PBEsol on r²SCAN geometries predicts that Pt_Ta in a-TaC (unweighted average over sites) (remark: not checked against measurements; a learned potential made the glass; other atoms move most in some hops; some hops don't start from their lowest state; sites were chosen for an easy hop of the host's atom) has an activation barrier for a jump into an adjacent vacant Ta site of 0.49 eV.